Simulation summary

second transition state in the aqueous cleavage of the Al-As bond of AlCl2(H2O)-AsH2 (a cluster model of AlAs) by acid hydrolysis with H3O⁺, 3 further explicit waters, etchant at 1 mol/L, hydrolysis; at this point: Al-As breaks; ωB97M-V/SMD//B3LYP-D4; Wiberg index of the scissile Al–As bond to the leaving group 0.18; net atomic charge of the aluminum centre from intrinsic atomic orbitals 1.19 e; q_IAO(leaving As) 0.17 e